DFT results

According to GGA-PBEsol, columnar-ordered B-substituted wurtzite AlN (B on 8.33% of cation sites, filled columns parallel to the c axis) (fully relaxed Al44B4N48 supercell, single-domain) (remark: not checked against measurements) has a stiffness matrix element C11 of 396 GPa, a stiffness matrix element C12 of 141 GPa, a stiffness matrix element C13 of 113 GPa, a stiffness matrix element C33 of 363 GPa and a stiffness matrix element C44 of 119 GPa.

According to r2SCAN-D4//ωB97X-D3(BJ), the gas-phase dissociative ionization e⁻ + AlEtCl → AlEt + Cl⁺ + 2 e⁻ (remark: not checked against measurements) has a reaction threshold energy from thermochemistry at 0 K of 17.03 eV.

According to transition-state theory on HSE06-D3(BJ)//r2SCAN+rVV10, SiHCl3 adsorbed on methylated amorphous SiO2 (a model of SiOCH), with 2.8 Si-CH3 and 1.4 OH per nm² (1.45 nm² cell, gas at 10 Pa) (remark: not checked against measurements; one patch of a glass that a learned potential made; the slab may have a lower form) has a log10 θeq of the intact molecule at 250 °C, neglecting reactions of -6.6.

According to r2SCAN with semicore states, an O atom (bonded to 1 In, 1 Ga and 1 Zn at 1.89 to 2.02 Å) in InGaZnO4 in the amorphous state (quenched, defect-free, sample ID 7) (remark: such values missed their lab check; a learned potential made the glass) has an oxygen-17 quadrupolar coupling C_Q of 4.92 MHz.

At the r²SCAN level, a Ga atom (with a share of the trapped electrons; neighbours O at 1.95, 1.97, 1.98 and 2.21 Å; nearest metal Ga at 2.51 Å; 3.36 Å from the defect) at interstitial H (charge -1; as a hydroxyl; nearest metals Ga at 2.4 Å, Ga at 2.6 Å, Ga at 2.7 Å, Ga at 2.8 Å and Ga at 2.9 Å) in Ga2O3 in the amorphous state (remark: a learned potential made the glass; metals trap two of the electrons, and in HSE06 such forms are almost never as stable as charge +1; includes a lasting rearrangement of the glass) shows a sphere-projected s population difference for the same atom (defective minus defect-free) of 0.09.

At the optB88-vdW//r2SCAN+rVV10 level, the reaction Hf(NEtMe)4 → C12H31HfN4* + H* (by C-H scission; Hf(NEtMe)4 = tetrakis(ethylmethylamido)hafnium) at a full inhibitor layer of acetic acid (bound by AcOH → C2H3O2* + ½ H2; 7.4 per nm²), less one molecule per cell, on clean W(110) surface (slab cell with a surface area of 1.48 nm²) (remark: not checked against measurements; an unconfirmed saddle) shows an apparent barrier (transition state vs. separated reactants) of 1.32 eV, an activation energy Ea referenced to the adsorbed state of 2.10 eV and a ΔETS = ETS(with inhibitor) − ETS(without inhibitor), best site on each surface of 4.04 eV.

According to LAK on r2SCAN geometries, an In atom (bonded to 5 O at 2.07 to 2.42 Å) in amorphous InGaZnO_x (In/Ga/Zn molar ratio 3/1/2) (quenched, defect-free, sample ID 2) (remark: such values missed their lab check, which had only other elements; a learned potential made the glass) has a QCC C_Q for In-115 of -259 MHz.

At the LC-ωPBE-D3(BJ)/SMD//B3LYP-D4 level, the aqueous cleavage of the Si-N bond of Si(OH)3-NH2 (a cluster model of silicon nitride) by water (helped by acetic acid) (associative pathway, 3 additional explicit waters, etchant concentration 1 mol/L) (remark: this method missed its lab check; the change with temperature is unreliable; ωB97M-V's Si-N barriers are far below those from measured etch rates) shows a log10 of the reaction rate per bond in 1/s from the Eyring equation at 80 °C with 1 M etchant of 8.5.

At the GGA-PBEsol level, randomly placed Co atoms on Si sites in CoSi (space group P213) (6.2 per 100 lattice sites, or 12% of the Si sites, begun with parallel moments) shows an atomic RMSD from ideal lattice sites of 0.08 angstrom and a largest principal strain against the perfect crystal at equal volume (in any cell, uncertain by up to 2 points) of 0.5 %.

At the GGA-PBEsol level, aluminum (Al) (space group Fm-3m) (strained along the (111) plane normal, no lateral cell relaxation) (remark: past the first instability in r2SCAN) shows a true stress at 18% elongation of 11.2 GPa, a true stress at 21% elongation of 11.6 GPa, a true stress at 24% elongation of 11.9 GPa, a true stress at 27% elongation of 11.9 GPa, a true stress at 30% elongation of 11.9 GPa and a true stress at 33% elongation of 11.8 GPa.

At the transition-state theory on optB88-vdW//r2SCAN+rVV10 (no better than guessing on published processes) level, the initial uptake of (cyclopentadienyl)tris(dimethylamido)hafnium after the inhibitor benzotriazole (100 Pa; a layer with a one-molecule gap in each cell wherever it stays) on bare Cu(111) vs. a-SiO2 (4.1 OH/nm²) (precursor pressure of 10 Pa) (remark: r2SCAN+rVV10 missed its lab check on sticking probabilities; first steps on ideal surfaces, not a film's selectivity; one patch of a glass that a learned potential made; the slab has a lower form; this approach missed its lab check on selectivity; uptake on Cu(111) is rough; uptake on SiO2 is rough) shows a base-10 logarithm of the uptake rate on Cu(111) relative to SiO2 at 150 °C of -21.0, a base-10 logarithm of the uptake rate on Cu(111) relative to SiO2 at 250 °C of -18.3 and a base-10 logarithm of the uptake rate on Cu(111) relative to SiO2 at 350 °C of -16.0.

At the scalar-relativistic MP2 level, the boron–iodine neutral-atom pair in isolation (lowest-energy state found, zero impact parameter, as a function of c.m. collision energy) (remark: not checked against measurements) shows a closest-approach distance at 1 eV of 1.560 angstrom, a closest-approach distance at 3 eV of 1.496 angstrom, a closest-approach distance at 10 eV of 1.354 angstrom, a closest-approach distance at 30 eV of 1.152 angstrom, a closest-approach distance at 100 eV of 0.872 angstrom and a closest-approach distance at 300 eV of 0.630 angstrom.